Simulation summary

Task: estimate the HSE06 with r2SCAN's spin-orbit shift result for WS2 on Mo0.75W0.25S2.
Answer: computed band gap E_g of Mo0.75W0.25S2 2.06 eV and computed band gap E_g of WS2 2.04 eV

Task: estimate the r2SCAN+rVV10 with HSE06 band edges result for rhombohedral ZnPtF6(01-12) covered by rhombohedral InGaZnO4(11-20).
Answer: barrier height for holes going from InGaZnO4 to ZnPtF6 1.32 eV and barrier height for electrons going from ZnPtF6 to InGaZnO4 0.0405 eV

Task: estimate the r2SCAN+rVV10 with HSE06 band edges result for R-3m TlBiS2(01-12) on Pnma CuSbS2(001).
Answer: barrier height for holes going from TlBiS2 to CuSbS2 0.519 eV and barrier height for electrons going from CuSbS2 to TlBiS2 -0.724 eV

Q: What does r2SCAN meta-GGA give for the (201) surface plane of Hf2TiN2 in #12?
A: The γ_surf is 2.05 J m-2.